rev-vdW-DF2 run on hydroxylated m-HfO2(-111) (2.3 terminal OH and 2.3 μ-OH per nm²), band of the umbrella of CH3 bonded to N (2 modes per cell) at the reacting site after the step O-H* + SiMe2(NMe2)2 → O-SiMe2(NMe2)* + HNMe2, 1.3 nm² cell (remark: such values missed their lab check in r2SCAN+rVV10; the product may have lower forms) finished: intensity-weighted mean harmonic frequency = 1406 cm⁻¹
r2SCAN+rVV10 run on (0001)-oriented β-Si3N4 with 6.0 NH2 and 6.0 NH surface species per nm², band of the symmetric Si-H stretch of SiH2 bonded to I and N (one mode per cell) at the reacting site after the step N-H* + SiH2I2 → N-SiH2I* + HI, 1.5 nm² cell (remark: such values missed their lab check in r2SCAN+rVV10; the product may have lower forms) finished: harmonic frequency = 2222 cm⁻¹, Morse estimate of the anharmonic vibrational wave number = 2144 cm⁻¹, harmonic wavenumber after deuteration (H → D) = 1590 cm⁻¹
DFT (PBEsol) run on AlN(10-10), with one NH2 on each top Al and one H on each top N, band of the Al-N stretch of NH2 bonded to Al and Mo (mixed with the rock of NH2 bonded to Al and Mo; wag of NH2 bonded to Al; one mode per cell) at the reacting site after the step N-H* + MoO2Cl2 → N-MoO2Cl* + HCl, 0.9 nm² cell (remark: the product may have lower forms) finished: harmonic frequency = 647 cm⁻¹
DFT (PBEsol) run on Si(110) surface with all other sites capped by H, band of the bend of GeH bonded to Ge and two Si (2 modes per cell) at the reacting site before the step GeH3* → GeH* + H2(g) (at two bonded surface atoms (Ge-GeH3 and Ge-H)), 1.3 nm² cell finished: intensity-weighted mean harmonic frequency = 550 cm⁻¹
PBEsol at r2SCAN's lattice run on C [Fd-3m], As on C's site next to interstitial C, charge 0, Cs symmetry, local vibrational mode: the highest of 4 found about its light atoms, mainly a stretch of C-C (remark: the defect's name may not fit its relaxed structure; the defect has a further local mode, which wasn't calculated) finished: harmonic vibrational frequency = 1816 cm⁻¹
DFT (r2SCAN) run on α-quartz SiO2 [P3221], C on Si's site next to a vacancy of O, charge -2, C1 symmetry, local vibrational mode: the only one, mostly of atoms other than the defect's C, in a phonon gap (remark: its lab check passed, but had no case like this; the structure may be metastable in r2SCAN) finished: harmonic vibrational frequency = 965 cm⁻¹, harmonic frequency with ¹³C substituted for ¹²C at the defect C atom = 960 cm⁻¹
ωB97X-D3(BJ) run on gaseous AgCl(CO)⁻, doublet, anion of: carbonylchlorosilver finished: harmonic wave number ν̃ of vibration 1 of 6 in order of increasing energy = 63 cm⁻¹, harmonic wave number ν̃ of vibration 2 of 6 in order of increasing energy = 73 cm⁻¹, harmonic wave number ν̃ of vibration 3 of 6 in order of increasing energy = 238 cm⁻¹, harmonic wave number ν̃ of vibration 4 of 6 in order of increasing energy = 266 cm⁻¹, harmonic wave number ν̃ of vibration 5 of 6 in order of increasing energy = 368 cm⁻¹, harmonic wave number ν̃ of vibration 6 of 6 in order of increasing energy = 1826 cm⁻¹
rev-vdW-DF2 run on bare Cu(111) surface, band of the bend of CH bonded to two C (mixed with the skeletal bend at C bonded to two C and N; the 8th highest in wavenumber of 8 such; one mode per cell) at the reacting site after the step aniline → NHPh* + H* (aniline dissociates at a bond to H), 0.9 nm² cell (remark: such values missed their lab check in r2SCAN+rVV10; the product may have lower forms) finished: harmonic frequency = 725 cm⁻¹
DFT (r2SCAN) run on 4H-silicon carbide [P6_3mc, No. 186], C_i–P_Si center, 4H polytype, charge -1, C1 but nearly Cs symmetry, local vibrational mode: the 2nd highest of 3, shared by the defect's C and P finished: harmonic vibrational frequency = 1051 cm⁻¹, harmonic frequency with ¹³C substituted for ¹²C at the defect C atom = 1035 cm⁻¹, harmonic wavenumber for ¹²C → ¹³C substitution at a site 1.45 Å from the C atom of the defect = 1036 cm⁻¹
RPBE at r2SCAN's lattice run on HfZrO4 [Pc], C on O's site next to Sr on Hf's site, polar orthorhombic phase, Hf and Zr in alternate (001) planes, charge +4, at a 3-fold site of O, C1 symmetry, local vibrational mode: the highest of 5, mainly a stretch of O-C (remark: its lab check passed, but had no case like this; the structure changed as it relaxed) finished: harmonic vibrational frequency = 1511 cm⁻¹
ωB97X-D3(BJ) run on gaseous GeOCl⁺, singlet, cation of: chlorooxogermanium finished: harmonic wave number ν̃ of vibration 1 of 4 in order of increasing energy = 159 cm⁻¹, harmonic wave number ν̃ of vibration 2 of 4 in order of increasing energy = 160 cm⁻¹, harmonic wave number ν̃ of vibration 3 of 4 in order of increasing energy = 528 cm⁻¹, harmonic wave number ν̃ of vibration 4 of 4 in order of increasing energy = 1086 cm⁻¹
DFT (PBEsol) run on Si0.5Ge0.5(100)-(2×1), with one H on each dimer atom, band of the Ge-H stretch of GeH bonded to two Ge and Si (one mode per cell), 1.2 nm² cell (remark: one random arrangement of the alloy) finished: harmonic frequency = 2001 cm⁻¹